DFT results

Compound  Case  Theory  Remark  Result
β-Ga2O3  Si dopant on an O site (Si_O), three-coordinate oxygen site bonded to two tetrahedral gallium atoms, charge-neutral, silicon displaced from the site on relaxation, 1 × 10²⁰ defects per cm³  PBEsol (partly with r²SCAN force constants) + T-matrix and Boltzmann transport  the same calculation in r2SCAN missed its lab check  mean phonon-defect scattering rate at 1.5 THz (mass perturbation only) 0.013 ns⁻¹; mean phonon-defect scattering rate at 2 THz (mass perturbation only) 0.051 ns⁻¹; mean phonon-defect scattering rate at 3 THz (mass perturbation only) 0.33 ns⁻¹; mean phonon-defect scattering rate at 4 THz (mass perturbation only) 1.2 ns⁻¹; mean phonon-defect scattering rate at 6 THz (mass perturbation only) 14 ns⁻¹
Ge-I  substitutional S (S_Ge), [defect] = 1×10²⁰ cm⁻³, q = +2, ignoring scattering from mobile carriers  PBEsol (partly with r²SCAN force constants) + T-matrix and Boltzmann transport  the same calculation in r2SCAN missed its lab check on dopants that give free carriers; from a small supercell, whose images affect the defect strongly; the host's gap nearly or wholly closes in this functional; the force constants are rough; sensitive to a small gap between the defect's levels  mean phonon-defect scattering rate at 0.5 THz (mass perturbation only) 0.0043 ns⁻¹; mean phonon-defect scattering rate at 1 THz (mass perturbation only) 0.074 ns⁻¹; mean phonon-defect scattering rate at 1.5 THz (mass perturbation only) 0.54 ns⁻¹; mean phonon-defect scattering rate at 2 THz (mass perturbation only) 3.6 ns⁻¹; mean phonon-defect scattering rate at 3 THz (mass perturbation only) 16 ns⁻¹; mean phonon-defect scattering rate at 4 THz (mass perturbation only) 3.3 ns⁻¹
beta-Si3N4  As dopant on a N site (As_N), 6h site of nitrogen, -2 charge state, off-site relaxed As, no scattering by free carriers, 1·10²⁰ defects per cm³  r²SCAN + T-matrix and Boltzmann transport  this method missed its lab check on dopants that give free carriers; this method makes the pure crystal's conductivity far too high  mean phonon-defect scattering rate at 2 THz (mass perturbation only) 0.81 ns⁻¹; mean phonon-defect scattering rate at 3 THz (mass perturbation only) 11 ns⁻¹; mean phonon-defect scattering rate at 4 THz (mass perturbation only) 77 ns⁻¹; mean phonon-defect scattering rate at 6 THz (mass perturbation only) 110 ns⁻¹; mean phonon-defect scattering rate at 8 THz (mass perturbation only) 74 ns⁻¹; mean phonon-defect scattering rate at 12 THz (mass perturbation only) 58 ns⁻¹
cubic ZnSe  Ge dopant on a Zn site (Ge_Zn), [defect] = 1×10²⁰ cm⁻³, q = +2, ignoring scattering from mobile carriers  r²SCAN + T-matrix and Boltzmann transport  this method missed its lab check on dopants that give free carriers; the change in the bonds probably reaches beyond the atoms calculated  mean phonon-defect scattering rate at 0.5 THz (mass perturbation only) 0.00023 ns⁻¹; mean phonon-defect scattering rate at 1 THz (mass perturbation only) 0.0054 ns⁻¹; mean phonon-defect scattering rate at 1.5 THz (mass perturbation only) 0.062 ns⁻¹; mean phonon-defect scattering rate at 2 THz (mass perturbation only) 0.49 ns⁻¹; mean phonon-defect scattering rate at 3 THz (mass perturbation only) 0.64 ns⁻¹
tetragonal rutile SnO2  La dopant on a Sn site (La_Sn), [defect] = 1×10²⁰ cm⁻³, q = -1, ignoring scattering from mobile carriers  r²SCAN + T-matrix and Boltzmann transport  this method missed its lab check on dopants that give free carriers  mean phonon-defect scattering rate at 1.5 THz (mass perturbation only) 0.027 ns⁻¹; mean phonon-defect scattering rate at 2 THz (mass perturbation only) 0.11 ns⁻¹; mean phonon-defect scattering rate at 3 THz (mass perturbation only) 1.3 ns⁻¹; mean phonon-defect scattering rate at 4 THz (mass perturbation only) 3.3 ns⁻¹; mean phonon-defect scattering rate at 6 THz (mass perturbation only) 3.1 ns⁻¹; mean phonon-defect scattering rate at 8 THz (mass perturbation only) 2.1 ns⁻¹
cubic BP  H dopant on a P site (H_P), q = -1, spin 1/2, with off-center relaxation of H, defects at 1×10²⁶ m⁻³, phonon-electron scattering omitted  r²SCAN + T-matrix and Boltzmann transport  this method missed its lab check on dopants that give free carriers; leaves out scattering by the defect's spin or reorientation  mean phonon-defect scattering rate at 1.5 THz (mass perturbation only) 0.031 ns⁻¹; mean phonon-defect scattering rate at 2 THz (mass perturbation only) 0.096 ns⁻¹; mean phonon-defect scattering rate at 3 THz (mass perturbation only) 0.46 ns⁻¹; mean phonon-defect scattering rate at 4 THz (mass perturbation only) 1.4 ns⁻¹; mean phonon-defect scattering rate at 6 THz (mass perturbation only) 6.7 ns⁻¹; mean phonon-defect scattering rate at 8 THz (mass perturbation only) 26 ns⁻¹
sapphire (Al2O3)  Fe dopant on an Al site (Fe_Al), defect charge +1, spin moment 2 μB, concentration 1·10²⁰ cm⁻³, neglecting scattering by free electrons and holes  r²SCAN + T-matrix and Boltzmann transport  this method missed its lab check on dopants that give free carriers; leaves out scattering by the defect's spin or reorientation; the change in the bonds probably reaches beyond the atoms calculated  mean phonon-defect scattering rate at 2 THz (mass perturbation only) 0.089 ns⁻¹; mean phonon-defect scattering rate at 3 THz (mass perturbation only) 0.55 ns⁻¹; mean phonon-defect scattering rate at 4 THz (mass perturbation only) 2.4 ns⁻¹; mean phonon-defect scattering rate at 6 THz (mass perturbation only) 39 ns⁻¹; mean phonon-defect scattering rate at 8 THz (mass perturbation only) 73 ns⁻¹; mean phonon-defect scattering rate at 12 THz (mass perturbation only) 34 ns⁻¹